| Crystal | Symmetry | Case | Theory | Remark | Result |
|---|---|---|---|---|---|
| gaseous RhCp(C2Me2)(CO) | - | C2Me2: 2-butyne | ωB97M-V//PBE0-D3(BJ) | - | ground-state spin multiplicity 1 |
| HfSiO4 | I41/amd, no. 141 | aluminum on the silicon site, charge -1, atom: Si with 4 O at 1.62 to 1.63 Å, 3.6 Å from the defect | HSE06 ΔSCF on r2SCAN geometries | such values missed their lab check; the frozen core may make Si's shifts 10 to 20% too large | core-level Si 2p binding-energy shift (relative to the perfect crystal) -0.27 eV |